Computed values

r²SCAN on r²SCAN+rVV10 geometries gives a self-supporting (101)-cut sheet of tetragonal anatase (I41/amd) TiO2 made up of 6 layers of cations ((2×1) slab cell, clean, 2 In-for-Ti substitution and 1 V_O per 39 Å² surface unit cell, dopants at the slab centre) (remark: not checked against measurements) a solution energy (taking up bixbyite In2O3 and giving off rutile TiO2) of 1.402 eV per In and a magnitude of the doping-induced change in the vacuum-level step of 0.03 eV.